Simulation summary

According to HSE06 hybrid DFT, a Ga atom (bonded to 4 O at 1.91 to 2.08 Å and 1 N at 2.04 Å; bonded to the added N; 1.0 Å into the amorphous In3GaZn2O8 from the interface) at an O vacancy with added N (charge +1; 0.1 Å into the amorphous In3GaZn2O8 from the interface) in a stack of non-crystalline Al2O3 layer over a non-crystalline In3GaZn2O8 underlayer (remark: one small model of the interface) has an IAO atomic charge of gallium in the electronic ground state of 1.03 e.

According to HSE06 hybrid DFT, a Si vacancy near the relaxed Si0.5Ge0.5(001)/SiO2 interface (0.8 Å into the Si0.5Ge0.5 from interface 2, at a site bonded to 1 Ge + 2 O + 1 Si) (remark: one site in one model) has a net spin magnetic moment in charge state +2 of 0.00 μB and a min. O-Si distance across vacancy (charge state +2) of 1.64 Å.

At the r2SCAN+rVV10 level, (Ga, Sb) co-doped rutile TiO2 with 1 Ga and 1 Sb on Ti sites in 16 formula units (lowest arrangement found, stress-free, space group Fmm2) (remark: not checked against measurements) shows an effective coordination number (ECN) of antimony of 6, a greatest distance of any Sb atom from its ideal site of 0.01 Å, an average Ga bond length of 1.973 Å, a minimum first-shell bond length R_min of Ga of 1.962 Å, an effective coordination number (ECN) of gallium of 6 and a greatest distance of any Ga atom from its ideal site of 0.02 Å.

At the ωB97M-V/SMD//B3LYP-D4 level, ClO⁻ oxidation of the silicon–hydrogen bond of SiF3-H in aqueous medium (3 further explicit waters, etchant at 1 mol/L, multistep oxidation) (remark: this method missed its lab check; only the oxidant's O transfer was searched, and its Cl transfer may be much faster) shows a Gibbs energy of activation at 25 °C taken as the largest increase from the reactants or any preceding minimum on or off the reaction path of 67.5 kJ mol⁻¹, a log10 of the per-bond transition state theory rate in s⁻¹ at 25 °C in 1 M etchant of 1.0 and a dilute-limit log k at 25 °C (k = second-order Eyring rate constant per bond in M⁻¹ s⁻¹) of 6.1.

According to r2SCAN+rVV10, a surface Si atom (bonded to 3 N; 0.1 Å below the adsorbate-free surface's top heavy atom) beside intact adsorbed O3 on pristine (10-10) facet of β-phase Si3N4 (coverage 0.76 per nm²) (remark: a bond of the surface opens) has a length of the shortest silicon–nitrogen bond of 1.64 Å and a longest Si–N bond of 1.68 Å.

At the HSE06 hybrid DFT level, tin-site osmium in cassiterite (SnO2) (net spin 3 μB at charge +1 and 2 μB at charge 0) (remark: such barriers missed their lab check, and real ones can be far lower) shows a classical barrier to electron trapping by the defect in charge state +1, from configuration-coordinate curves of 0.00 eV, a nonradiative electron capture barrier in the Marcus approximation, charge state +1 before capture of 0.00 eV, a ΔEb for hole capture, q = 0 (classical, from potential energy curves along the configuration coordinate) of 0.80 eV and a hole capture barrier from Marcus theory (initial charge state 0) of 0.78 eV.

At the optB88-vdW//rev-vdW-DF2 level, the reaction Pt(CH2CHCH2)* + O* → Pt(CH2CHCH)* + OH* on Pt(111) (remark: the same calculation in rev-vdW-DF2 missed its lab check) shows a reaction barrier referenced to the separately adsorbed reactants of 1.44 eV.

At the PBE0-D3(BJ)//ωB97X-D3(BJ) level, the gas-phase dissociative electron attachment e⁻ + LaH(iPr)2 → La(iPr)2⁻ + H (remark: not checked against measurements) shows a thermodynamic threshold (T = 0 K) of 2.43 eV.

At the PBEsol ΔSCF on r2SCAN+rVV10 geometries level, a C atom (bonded to 3 H and C; one of 4 alike) of intact adsorbed Si(OEt)4 on amorphous Al2O3 with a surface OH density of 7.2 nm⁻² (coverage 0.45 per nm²) (remark: its lab check passed, but had no case like this; one small patch, and a learned potential made the glass; the surface is metastable, as it has a lower form) shows a C 1s binding energy (referenced to the vacuum level of the adsorbate-free surface, calibrated to one measured line) of 290.46 eV.

At the DD-PBE0 on HSE06 geometries level, aluminum-site strontium in w-AlN (charge 0, spin 1/2, about Cs symmetry, nucleus: Al with 4 N at 1.87 to 1.90 Å, 4.48 Å from the atom with the most spin, mean of 2 alike) shows an e²qQ/h of ²⁷Al of -2.83 MHz and a Voronoi atomic spin population ρ of 0.005 electrons.

At the HSE06//r2SCAN+rVV10 level, initially bare diamond(100), with symmetric dimers (2×1), after adsorbing 11.9 HF per nm² (1.01 nm² cell) (remark: r2SCAN+rVV10 missed its lab check on level shifts; r2SCAN+rVV10's magnetism here may be an artefact) shows a modification-induced vacuum level shift, measured against the potential deep inside the slab of 0.28 eV.

At the PBEsol on HSE06 geometries level, the copper–magnesium complex (Cu(Zn)–Mg(Zn)) in wurtzite ZnO (charge +1, spin 1, about C1 symmetry, nucleus: Cu with 4 O at 1.89 to 1.90 Å, part of the defect and with the most spin) (remark: not checked against measurements) shows a ⁶³Cu quadrupole coupling constant CQ of -55.7 MHz.

According to r2SCAN+rVV10, the band of the O-H stretch of weakly hydrogen-bonded OH bonded to Si (the lower in wavenumber of 2 such; 2 modes per cell) at the reacting site before the step Ru(chd)(CO)3 → Ru(chd)(CO)2* + CO (chd = 1,3-cyclohexadiene) on OH-terminated α-cristobalite SiO2(101) with 4.9 single Si-OH groups per nm² (1.6 nm² cell) has a mean length of the bonds involved in the stretch of 0.968 Å, a bond-parallel Cartesian force constant k∥ between the two bonded atoms of 47.1 eV/Å² and a hydrogen-bonded H···O separation of 2.30 Å.

At the optB88-vdW//rev-vdW-DF2 level, the surface reaction MoOCl3_ads → MoOCl2_ads + Cl_ads on Mo(110) with 14.3 × 10¹⁴ cm⁻² of preadsorbed Zn (1.12 nm² cell) (remark: the same calculation in rev-vdW-DF2 missed its lab check on clean surfaces' barriers) shows a barrier height from the adsorbed reactant to the transition state of 0.23 eV, an apparent activation energy relative to the gas-phase reactant of -1.66 eV and an ETS(covered) − ETS(clean), both relative to the gas phase of 3.44 eV.

According to DD-PBE0 on HSE06 geometries, W on Hf's site in HfZrO4 (space group Pc) (polar orthorhombic phase, Hf and Zr in alternate (001) planes, charge +1, spin 1/2, about C1 symmetry, nucleus: O with 1 W at 1.93 Å, 1 Hf at 2.23 Å and 1 Zr at 2.24 Å, 1.93 Å from the atom with the most spin) has an a_iso(¹⁷O) of 0.05 MHz, an anisotropic ¹⁷O hyperfine coupling constant b (A∥ = a + 2b) of -9.40 MHz, a ¹⁷O nuclear quadrupole coupling e²Qq/h of 4.01 MHz and a Voronoi atomic spin population ρ of 0.061 electrons.

According to rev-vdW-DF2, subsurface interstitial F under the Cu(100) surface (the most weakly bound atom of an adsorbed layer of 5.1 F atoms/nm² (3 per cell), with the others left on the surface, most stable site 2.15 to 4.3 Å deep) (remark: metastable, as a structure with another adatom moved lies lower) has a F height above the topmost atoms of the clean surface of -2.36 Å, a shortest F–Cu distance of 2.01 Å, a distance d_F–F to the nearest neighbouring F of the overlayer of 5.70 Å and a F Bader charge of -0.74 e.

According to HSE06 on r2SCAN+rVV10 geometries, boron substituting for zinc at the 180-degree domain wall on (21-30) in wurtzite ZnO (an IDB* with a kink every 2½ cells, whose step moves those kinks, charge +1, one defect per 89 Å² of wall) (remark: not checked against measurements) has an energy barrier for moving the defect-free domain wall over the same wall area of 0.486 eV.

According to HISS, a carbon interstitial in baddeleyite (ZrO2) (net spin 0 μB at charge +4 and 1 μB at charge +3, in a metastable form at charge +4) (remark: one charge is never the lowest (negative U); other motions may carry the capture; such barriers missed their lab check, and real ones can be far lower) has a nonradiative electron capture barrier in the Marcus approximation, charge state +4 before capture of 0.04 eV.

At the r2SCAN+rVV10 level, the band of the torsion of OH bonded to Ti (mixed with the bend of OH bonded to Ti; the higher in wavenumber of 2 such; one mode per cell) on anatase TiO2(001) covered with terminal (on-top) OH at 4.7 per nm² (1.3 nm² cell) (remark: not checked against measurements; the real surface's full reconstruction is left out) shows an infrared band strength per cell for out-of-plane polarisation of 0.0 km/mol.

At the r2SCAN meta-GGA level, C segregant at the N-terminated Ir(111)/TiN(111) coincidence interface (substituting for Ir 0.7 Å from the interface plane, one solute atom per 1.02 nm², matched at 16:13 surface cells, rotated by 13.9°, TiN strained by 0.8% and 0.8%) (remark: not checked against measurements; an idealized interface, with no sites tried inside the TiN; the solute relaxes over 1 Å off that site) shows a segregation energy with respect to the interstitial solute in bulk Ir (negative if bound) of -2.02 eV.

According to PBEsol on r2SCAN geometries, molybdenum-site chromium in hexagonal MoC (space group P-6m2) (rich limits set by the pure elements or spontaneous vacancies, ignoring other compounds) (remark: not checked against measurements) has a heat of solution of bulk chromium at the Mo-rich limit of 0.67 eV and a heat of solution of bulk chromium at the C-rich limit of 0.22 eV.

At the r2SCAN meta-GGA level, an ordered alloy with N on 1 of 16 Si sites in Si (space group Fd-3m) (neutral Si15N cell of symmetry R3m, in tension along [111], other stresses relaxed) (remark: run without spin, though a magnetic state lies lower at the highest stress; the cell distorts with no load, and only one orientation of that was followed) shows a transverse strain perpendicular to the loading direction and to [1-10] at 15% tensile strain of -1.4 %, a transverse strain perpendicular to the loading direction and to [1-10] at 17.5% tensile strain of -1.6 % and a transverse strain perpendicular to the loading direction and to [1-10] at 20% tensile strain of -1.8 %.

At the r2SCAN with HSE06 band edges level, Sb on La's site in cubic La2O3 (space group Ia-3) (on the 8a site with 6 O neighbours at a mean 2.45 Å) shows a zero-phonon energy for hole capture at a centre of charge -2 of 3.58 eV, a lattice reorganization energy λ (h⁺ capture, initial q = -2) of 1.06 eV, an average vibrational quantum for hole capture by a center of charge -2 of 40 meV, a ΔEb (classical, nonradiative hole capture, q = -2) of 1.49 eV and an emission linewidth at room temperature for hole capture by the -2 charge state of 0.60 eV.

At the r2SCAN meta-GGA level, an O atom (bonded to 2 In, 1 Ga and 1 Zn; 2.54 Å from the defect) at interstitial H (charge +1; as a hydroxyl; nearest metals Zn at 2.4 Å, Ga at 2.5 Å, In at 2.7 Å, Zn at 2.8 Å and Zn at 2.9 Å) in amorphous In-Ga-Zn oxide (In:Ga:Zn = 1:2:1) (remark: not checked against measurements; a learned potential made the glass; without the cell's charged background, about 0.2 eV higher per unit of positive charge; with the core hole its sign may differ) shows an O 1s binding energy shift in the initial-state approximation, relative to the O mean in the pristine film of -0.01 eV and a defect-induced initial-state shift in the O 1s binding energy of the same atom of -0.21 eV.

According to HISS, the germanium–vacancy complex (Ge(Si)–V(C)) in 4H-SiC (space group P63mc) (on the hexagonal site of Si and the quasi-cubic site of C, net spin 1 μB at charge +1 and 0 μB at charge 0) has a mass-weighted displacement ΔQ between charge states +1 and 0 of 2.07 amu^½ Å and a maximum displacement of any atom between the q = +1 and q = 0 geometries of 0.17 Å.

At the r2SCAN+rVV10 level, a shorted capacitor of polar (Pca21) Hf0.5Zr0.5O2 (001) between Si-ended CoSi2(001) electrodes (8 cation planes thick, ordered alloy, fluorite-type CoSi2 strained to fit the film, abrupt single-domain model, polarization counted from cubic fluorite, with 1/2 O added and 1/2 H added for each outermost cation at its top interface, polarized away from the top interface, at the interface that the polarization points toward) (remark: not checked against measurements; the electrode is strained by up to 5.1%; an electrode reconstructed) shows a 2D density of Hf(film)···Si(electrode) close contacts of 15.1 per nm², a shortest Hf(film)–Si(electrode) distance of 2.86 Å and an interatomic distance averaged over Hf(film)···Si(electrode) contacts of 2.99 Å.

According to DD-PBE0 on HSE06 geometries, a platinum interstitial in cubic GaAs (charge +1, spin 1/2, about C1 symmetry, nucleus: Ga with 4 As at 2.41 to 2.75 Å and 1 Pt at 2.49 Å, 2.75 Å from the atom with the most spin) has a Voronoi atomic spin population ρ of 0.008 electrons.

At the DFT-LDA level, polar orthorhombic ZrO2 (space group Pca2_1) with 3.12% of the cations replaced by V and 1.56% of the anions replaced by N (stress-free, one quasi-random Zr31VO63N cell, uniform polarization reversal through the tetragonal structure) (remark: the same calculation in r2SCAN+rVV10 missed its lab check; real films switch at far lower fields) shows an intrinsic switching field from the maximum slope of the energy path, forward of 9.8 MV/cm and an intrinsic Ec from the steepest slope of the path (backward) of 11.6 MV/cm.

According to LAK on r2SCAN geometries, an O atom (bonded to 1 In and 2 Ga; 2.63 Å from the defect) at interstitial H (charge -1; as a hydroxyl; nearest metals Ga at 2.5 Å, Ga at 2.5 Å, Ga at 2.5 Å, Ga at 2.6 Å and In at 2.8 Å) in amorphous In-Ga oxide (In:Ga = 1:2) (remark: such values missed their lab check; a learned potential made the glass; metals trap two of the electrons, and in HSE06 such forms are almost never as stable as charge +1; includes a lasting rearrangement of the glass) has a ¹⁷O C_Q of 3.48 MHz.

At the HSE06 hybrid DFT level, O vacancy with added H near the amorphous HfO2/amorphous Al2O3 interface (1.9 Å into the amorphous Al2O3 from interface 1) (remark: one site in one model; a metastable level; the passivant doesn't stay bonded at the defect; this method missed its lab check) shows a thermodynamic transition level ε(+3/+2) relative to the valence band maximum of amorphous HfO2 of 4.66 eV and a thermodynamic transition level ε(+2/+1) relative to the valence band maximum of amorphous HfO2 of 1.26 eV.

According to r2SCAN+rVV10, one CH4 molecule in a-As2Se3 (at one cell's bottleneck, centred 2.2 Å from the nearest atom of the undisturbed glass, closest contact H to As 2.57 Å, at the transition state) (remark: a learned potential made the glass; one of the path's saddles is unconfirmed, so the barrier may be too low; a lower path may be missing) has a 7th highest harmonic eigenfrequency of the guest with the glass immobilised of 1310 1/cm, a 8th highest harmonic eigenfrequency of the guest with the glass immobilised of 1300 1/cm, a 9th highest harmonic eigenfrequency of the guest with the glass immobilised of 1290 1/cm, a 10th highest harmonic eigenfrequency of the guest with the glass immobilised of 340 1/cm, a 11th highest harmonic eigenfrequency of the guest with the glass immobilised of 310 1/cm and a 12th highest harmonic eigenfrequency of the guest with the glass immobilised of 260 1/cm.

According to HSE06 hybrid DFT, Sr on Hf's site next to Ti on Hf's site in monoclinic HfO2 (space group P21/c) (charge -1, spin 1/2, about C1 symmetry, nucleus: O with 1 Ti at 1.86 Å, 1 Hf at 2.12 Å, 1 O at 2.12 Å and 1 Sr at 2.50 Å, 2.12 Å from the atom with the most spin) (remark: this charge is never the stable one) has a p-projected spin magnetization within the atom's PAW sphere of 0.324 electrons.